First-principles data

| crystal | case | theory | lower of the two N vibrational frequencies perpendicular to the path (host atoms fixed) [cm⁻¹] | frozen-host vibration frequency of the nitrogen atom for the harder of its two modes transverse to the path [cm⁻¹] |
|---|---|---|---|---|
| the transition state for diffusion of N into the ferromagnetic Ni(111) surface | 2.1 N atoms/nm², between its most stable site on the surface and that up to 2.15 Å deep | rev-vdW-DF2 | 456 | 748 |